{"formula": "Si", "sg": "Fd-3m", "case": "vanadium impurity on a silicon site at a pure-edge Lomer dislocation, Burgers vector 1/2⟨110⟩, line along ⟨110⟩, glide plane (001), core structure: 5/7 ring, one defect per 15.4 Å of line", "xc": "r2SCAN meta-GGA", "remark": "the crystal between the cell's cores is strongly sheared", "V nearest-neighbour distance at the dislocation core (q = -1) [Å]": 2.5, "Löwdin atomic charge of V at the dislocation core (defect charge state -1) [e]": 0.81, "Hirshfeld moment on the V atom at the dislocation core (q = -1) [μ_B]": 2.13, "distance from the dislocation core center to the most stable site, q = -1 [Å]": 3.0, "percentage excess in Voronoi volume, in the pristine core, at its preferred site in charge state -1 [%]": 20.7}
{"formula": "reaction Ni(CH3C(O)CHC(CH2)O)(acac)* → Ni(acac)* + CH3C(O)CHC(CH2)O* on Si-terminated NiSi2(111)", "case": "acac: acetylacetonate", "xc": "harmonic transition-state theory on rev-vdW-DF2", "remark": "this method missed its lab check on barriers; the barrier may be too low, as DFT didn't follow the whole path; the barrier may be far too high, as the path may not begin at the reactant's lowest pose", "log10 k_fwd (s⁻¹) at 200 °C": 6.0, "log10 k_fwd (s⁻¹) at 300 °C": 7.4, "log10 k_fwd (s⁻¹) at 400 °C": 8.3, "log10 of the reverse rate constant in s⁻¹ at 300 °C, per site at unit coverages": 1.3}
{"formula": "GaMe3 adsorbed on fluorinated monoclinic HfO2(-111), with 18.3 F per nm²", "case": "coverage 0.76 per nm², intact", "xc": "RPA@PBEsol//r2SCAN+rVV10", "remark": "not checked against measurements; the surface is metastable, as it has a lower form", "E_ads (negative for stable adsorption) [eV]": -0.44}
{"formula": "4-layer MoS2 with AbA BcB CbC BaB stacking", "case": "sites lettered from the bottom, anions in capitals", "xc": "DFT-LDA", "remark": "not checked against measurements", "theoretical E_g [eV]": 0.85}
{"formula": "non-crystalline InGaZnO4", "case": "In atom (bonded to 6 O; 3.03 Å from the defect) at interstitial H (charge -1; as a hydroxyl; nearest metals Ga at 2.6 Å, Zn at 2.6 Å, Zn at 2.7 Å, In at 3.0 Å and Ga at 3.2 Å)", "xc": "r2SCAN meta-GGA", "remark": "such values missed their lab check, which had only other elements; a learned potential made the glass; it may ionize in a larger cell; metals trap two of the electrons, and in HSE06 such forms are almost never as stable as charge +1; includes a lasting rearrangement of the glass; the sign means little, as η is near 1", "¹¹⁵In nuclear quadrupole coupling constant (C_Q) [MHz]": -182, "asymmetry η_Q of the quadrupole coupling tensor": 0.96}
{"formula": "bare W(110) surface", "case": "reaction [S]* + AlMe3 → Me* + [S]AlMe2* (AlMe3 = trimethylaluminium) at a full inhibitor layer of butanethiol (bound by BuSH → C4H9* + S* + ½ H2; 2.7 per nm²), 1.48 nm² cell", "xc": "r2SCAN+rVV10", "atoms-in-molecules (AIM) charge of the reacting W atom at the transition state [e]": 0.17, "atoms-in-molecules (AIM) charge of the reacting S atom at the transition state [e]": -1.19, "atoms-in-molecules (AIM) charge of the reacting Al atom at the transition state [e]": 2.34, "atoms-in-molecules (AIM) charge of the reacting C atom at the transition state [e]": -0.72}
{"formula": "transformation of CH3COOH + Si(OH)2(OSiH3)2 into Si(OH)2(OSiH3)(OC(O)(CH3)) + SiH3(OH) with H2O as the solvent", "case": "undissociated molecules at 1 mol/L in pure water, no explicit solvent", "xc": "DLPNO-CCSD(T)/CBS//B3LYP-D4 plus ωB97M-V/SMD solvation", "remark": "checked against only a few measurements", "reaction free energy at 25 °C [kJ mol⁻¹]": 29.5}
{"formula": "Mn(EtCp)2 adsorbed on α-cristobalite SiO2(101) with 4.9 single silanols per nm²", "case": "coverage 0.61 per nm², intact", "xc": "ωB97M-V//r2SCAN+rVV10", "remark": "the same calculation in r2SCAN+rVV10 missed its lab check", "E_ads (negative for stable adsorption) [eV]": -1.08}
{"formula": "Cl in place of one Co atom 0.2 Å below the Al/Co-terminated CoAl(110) surface", "case": "Cl relaxes off the site", "xc": "RPBE on rescaled rev-vdW-DF2 geometries", "remark": "the same calculation in rev-vdW-DF2 missed its lab check on pure metals", "formation energy of substitutional Cl on the Co site, with μ_Cl from gas-phase HCl − ½ H2 and μ_Co from ferromagnetic bulk Co [eV]": -0.56, "E_segr from a like site at 4.1 Å depth to this site (negative if exothermic) [eV]": -5.90}
{"formula": "SnS-structured monolayer SnTe", "case": "at +1% biaxial strain, in a form with the polar displacement turned along the zigzag axis, on the polar form's lattice", "xc": "r2SCAN meta-GGA", "remark": "not checked against measurements", "relative energy E_rel with the polar configuration as reference [meV per 4-atom cell]": 40.67}
{"formula": "2×1-reconstructed clean Si(001)", "case": "reaction PH3(g) → PH2* + H* (dissociative adsorption; PH2 goes to the Si atom and H to the Ge atom) at the two atoms of one dimer (bare Si and bare Ge), 2.36 nm² cell", "xc": "transition-state theory on rev-vdW-DF2//r2SCAN+rVV10", "remark": "r2SCAN+rVV10 missed its lab check on barriers", "log10 k_ads→TS (k in s⁻¹) at 800 °C": 8.8, "log10 k_ads→TS (k in s⁻¹) at 1000 °C": 9.4}
{"formula": "Au", "sg": "Fm-3m", "case": "free-standing 1.86 nm thick (100) film, 9 atomic layers, 300 K, current along [001]", "xc": "PBEsol on rescaled r2SCAN geometries", "remark": "not checked against measurements", "width-normalised ballistic conductance for a chemical potential shift of -0.2 eV [G₀/nm]": 19.4, "width-normalised ballistic conductance for a chemical potential shift of -0.1 eV [G₀/nm]": 19.4, "width-normalised ballistic conductance for a chemical potential shift of +0.1 eV [G₀/nm]": 20.3, "width-normalised ballistic conductance for a chemical potential shift of +0.2 eV [G₀/nm]": 20.9}
{"formula": "Ta", "sg": "Im-3m", "case": "unsupported Ø 0.49 nm nanowire with [111] axial orientation, made, 3 atoms per repeat, 300 K, current along the wire", "xc": "RPBE on rescaled r2SCAN geometries", "remark": "not checked against measurements; functionals differ widely on its moments", "ballistic conductance G_b [G₀]": 3.47, "ballistic Landauer conductance per cross-sectional area G/A [×10¹⁵ S/m²]": 1.39, "ballistic conductance per unit area relative to bulk": 0.823, "electrical conductivity normalized to the bulk value for the same constant relaxation time": 0.791, "percentage of ballistic conductance carried by majority-spin electrons [%]": 56}
{"formula": "gas-phase reaction InMe2(OSiH3) → InMe(OSiH3) + Me", "xc": "r2SCAN-D4//PBE0-D3(BJ)", "remark": "not checked against measurements", "bond dissociation enthalpy (BDE) at 298 K [kJ mol⁻¹]": 233.7}
{"formula": "the gas-phase reaction CH3C(CH3)NCCH → CH3C(CH2)NCCH + H", "xc": "r2SCAN+rVV10//PBE0-D3(BJ)", "ΔH_r(T = 298 K) [kJ mol⁻¹]": 332.7}
{"formula": "4H-SiC", "sg": "P63mc", "case": "Mn on Si's site, 4H polytype, charge 0, spin 3/2, on the hexagonal site of Si, about C3v symmetry, nucleus: C with 4 Si at 1.88 to 1.89 Å, 4.77 Å from the atom with the most spin, mean of 3 alike", "xc": "DD-PBE0 on HSE06 geometries", "remark": "may be spin-contaminated", "¹³C Fermi contact term a [MHz]": 2.38, "dipolar part of the ¹³C hyperfine interaction, (A∥ − A_iso)/2 [MHz]": 0.29, "Voronoi atomic spin population ρ [electrons]": 0.004}